- clean TiN(100), reaction C2H2N3* + H2 → triazole + H* at a full inhibitor layer of 1,2,4-triazole (bound by triazole → C2H2N3* + ½ H2; 5.6 per nm²), A = 1.78 nm² per cell: rev-vdW-DF2//r²SCAN+rVV10 (remark: r2SCAN+rVV10 missed its lab check on layers' densities and losses; a higher saddle may lie on the way; the top comes before the co-reactant splits) reaction barrier from the adsorbed state 1.21 eV, apparent activation energy relative to the separated reactants 1.15 eV
- Cu(110) (clean surface), reaction MoO2Cl2 → MoO2Cl* + Cl* at a full inhibitor layer of aniline (bound by aniline → C6H6N* + ½ H2; 3.7 per nm²), less one molecule per cell,, 10 Pa gas pressure, 1.08 nm² cell: transition-state theory on optB88-vdW//r²SCAN+rVV10 (remark: not checked against measurements; an upper limit; with estimated vibrations) log10 of net reaction events per site per second at 250 °C, disregarding competing reactions 4.2, log10 of net reaction events per site per second at 400 °C, disregarding competing reactions 4.1, log10 of net reaction events per site per second at 550 °C, disregarding competing reactions 1.6
- Rh(111) (clean surface), reaction MoOCl4 → MoOCl3* + Cl*, 10 Pa gas pressure, 0.99 nm² cell: transition-state theory on optB88-vdW//r²SCAN+rVV10 (remark: r2SCAN+rVV10 missed its lab check on sticking probabilities; a lower, reacted state exists; an upper limit; its electronic state is in doubt; no saddle was found; r2SCAN+rVV10's magnetism here may be an artefact) log10 of net reaction events per site per second at 150 °C, disregarding competing reactions 4.2, log10 of net reaction events per site per second at 250 °C, disregarding competing reactions 4.2, log10 of net reaction events per site per second at 350 °C, disregarding competing reactions 4.1, log10 of net reaction events per site per second at 450 °C, disregarding competing reactions 4.1
- Mo(110), with half a layer of O in threefold hollows (2×1), reaction [C6H6N]* + HfCl4 → Cl* + [C6H6N]HfCl3* at a full inhibitor layer of aniline (bound by aniline → C6H6N* + ½ H2; 3.9 per nm²), less one molecule per cell,, 1.82 nm² cell, gas at 10 Pa: transition-state theory on optB88-vdW//r²SCAN+rVV10 (remark: not checked against measurements; from a constrained structure, not a true saddle; the product can fall back, so it assumes a further step that takes 1 s; the top may be a constrained point on the way into the layer; with estimated vibrations) log10 of net reaction events per site per second at 150 °C, disregarding competing reactions -9.9, log10 of net reaction events per site per second at 250 °C, disregarding competing reactions -10.6, log10 of net reaction events per site per second at 350 °C, disregarding competing reactions -11.0
- a-Si3N4 surface bearing 4.3 NH2 groups and 4.3 NH groups per nm², tris(acetylacetonato)iridium adsorbed, 10 Pa gas pressure, 2.33 nm² cell: transition-state theory on optB88-vdW//r²SCAN+rVV10 (remark: not checked against measurements; one patch of a glass that a learned potential made; the slab has a lower form) log10(equilibrium coverage) of the molecularly adsorbed species at 250 °C, as a fraction of sites and with reactions neglected -4.5
- Ru(0001) (clean surface), tricarbonyl(trimethylenemethane)ruthenium adsorbed on a full inhibitor layer of p-toluidine (bound by toluidine → C7H8N* + ½ H2; 1.9 per nm²), less one molecule per cell,, A = 1.57 nm² per cell: transition-state theory on r²SCAN+rVV10 (remark: not checked against measurements; with estimated vibrations) Arrhenius activation energy of molecular desorption at 250 °C 4.03 eV, lg(A/s⁻¹) for desorption of the undissociated molecule, T = 250 °C 18.2, lg(k_des/s⁻¹), molecular desorption, T = 150 °C -29.9, lg(k_des/s⁻¹), molecular desorption, T = 250 °C -20.7, lg(k_des/s⁻¹), molecular desorption, T = 350 °C -14.5
- silicon (100)-(2×1) surface in which every dimer carries one NH2 group and one hydrogen atom (NH2 always on the same side of the row), HfCl4 adsorbed on a full inhibitor layer of butanethiol (bound by BuSH + NH2* → C4H9S* + NH3; 3.4 per nm²), A = 1.18 nm² per cell: r²SCAN+rVV10 (remark: not checked against measurements) molecular E_ads, negative for exothermic adsorption -0.87 eV
- pristine cubic TaN(100), distorted, reaction MoCl5 → MoCl4* + Cl* at a full inhibitor layer of butylphosphonic acid (bound by BuPO3H2 → PC4H10O3* + ½ H2; 5.2 per nm²), 10 Pa gas pressure, 1.54 nm² cell: transition-state theory on r²SCAN+rVV10 (remark: not checked against measurements; a structure isn't fully relaxed; each molecule is taken to wait as the bound ion; from a constrained structure, not a true saddle; its electronic state is in doubt; the adsorbed precursor is ionized, so this holds only at about one per cell; the final products' energy is unknown; the ideal slab's distortion is peculiar to this cell; with estimated vibrations) log10 of net reaction events per site per second at 250 °C, disregarding competing reactions -41.7, log10 of net reaction events per site per second at 400 °C, disregarding competing reactions -30.1, log10 of net reaction events per site per second at 550 °C, disregarding competing reactions -23.1
- amorphous WO3 with an OH density of 4.1 nm⁻², as a model of native W oxide, reaction O-H* + MoO2Cl2 → O-MoO2Cl* + HCl at a full inhibitor layer of butylphosphonic acid (bound by BuPO3H2 + OH* → PC4H10O3* + H2O; 1.4 per nm²), 10 Pa gas pressure, 1.46 nm² cell: transition-state theory on r²SCAN+rVV10 (remark: not checked against measurements; an unconfirmed saddle; one patch of a glass that a learned potential made; with estimated vibrations) log10 of net reaction events per site per second at 250 °C, disregarding competing reactions 1.7, log10 of net reaction events per site per second at 400 °C, disregarding competing reactions 1.1, log10 of net reaction events per site per second at 550 °C, disregarding competing reactions 0.8
- rutile SnO2(110) with 4.7 nm⁻² terminal OH and 4.7 nm⁻² bridging OH, reaction O-H* + MoOCl4 → O-MoCl4(OH)*, A = 1.29 nm² per cell: HSE06-D3(BJ)//r²SCAN+rVV10 (remark: r2SCAN+rVV10 missed its lab check on barriers; other bonds change too; sensitive to the slab's thickness; the saddle may be that of another motion) apparent activation energy relative to the separated reactants -0.47 eV
- Si0.5Ge0.5(100) surface with each dimer's Si bearing OH and its Ge bearing H, on alternate sides of the dimer row, reaction Ru(tmm)(CO)3 → Ru(tmm)(CO)2* + CO (Ru(tmm)(CO)3 = tricarbonyl(trimethylenemethane)ruthenium) at a full inhibitor layer of (dimethylamino)trimethylsilane (bound by SiMe3(NMe2) + H* → SiC3H9* + C2H7N; 3.3 per nm²), 10 Pa gas pressure, 1.22 nm² cell: transition-state theory on optB88-vdW//r²SCAN+rVV10 (remark: not checked against measurements; from a constrained structure, not a true saddle; one random arrangement of the alloy; the final products' energy is unknown; with estimated vibrations) log10 of net reaction events per site per second at 150 °C, disregarding competing reactions -69.5, log10 of net reaction events per site per second at 250 °C, disregarding competing reactions -56.5, log10 of net reaction events per site per second at 350 °C, disregarding competing reactions -47.7
- amorphous SiO2 with 4.1 OH/nm², MoO2Cl2 adsorbed on a full inhibitor layer of (dimethylamino)dimethyl(octyl)silane (bound by SiMe2(nOct)(NMe2) + H* → SiC10H23* + C2H7N; 2.8 per nm²), A = 1.45 nm² per cell: HSE06-D3(BJ)//r²SCAN+rVV10 (remark: not checked against measurements; one patch of a glass that a learned potential made; the slab has a lower form) molecular E_ads, negative for exothermic adsorption -0.80 eV
- amorphous HfO2 with 6.7 OH per nm², reaction HfCl4 → HfCl3* + Cl* at a full inhibitor layer of 1,2-ethanedithiol (bound by ethanedithiol + OH* → C2H5S2* + H2O; 3.3 per nm²), 1.19 nm² cell, gas at 10 Pa: transition-state theory on rev-vdW-DF2//r²SCAN+rVV10 (remark: not checked against measurements; one patch of a glass that a learned potential made; with estimated vibrations) log10 of the rate constant from the adsorbed state in s⁻¹ at 250 °C 1.7
- amorphous MoO3 with 4.1 OH/nm² (model of the native oxide on Mo), reaction [C2H3O2]* + MoO2Cl2 → Cl* + [C2H3O2]MoO2Cl* at a full inhibitor layer of acetic acid (bound by AcOH + OH* → C2H3O2* + H2O; 4.1 per nm²), A = 1.46 nm² per cell: r²SCAN+rVV10 (remark: not checked against measurements; a structure isn't fully relaxed; from a constrained structure, not a true saddle; one patch of a glass that a learned potential made; the reference layer relaxed to a lower form) apparent activation energy relative to the separated reactants -0.10 eV, reaction barrier from the adsorbed state 0.68 eV
- amorphous Al2O3 (7.2 OH per nm²) that has undergone O-H* + MoO2Br2 → O-MoO2Br* + HBr, reaction MoO2Br* + H2 → MoHOBr(OH)*, A = 1.11 nm² per cell: HSE06-D3(BJ)//r²SCAN+rVV10 (remark: not checked against measurements; one patch of a glass that a learned potential made; the slab has a lower form) reaction barrier from the adsorbed state 1.70 eV, apparent activation energy relative to the separated reactants 1.57 eV, reaction energy with the products still adsorbed, referenced to the separated reactants 0.24 eV
- OH-terminated disordered RuO2 layer on Ru(0001) at 3.8 OH/nm², modelling native ruthenium oxide, reaction hexyne → C6H9* + H* (by C-H scission; hexyne = 3-hexyne), A = 1.57 nm² per cell: optB88-vdW//r²SCAN+rVV10 (remark: r2SCAN+rVV10 missed its lab check on barriers; its electronic state is in doubt; one patch of a glass that a learned potential made) reaction barrier from the adsorbed state 1.24 eV, apparent activation energy relative to the separated reactants 0.01 eV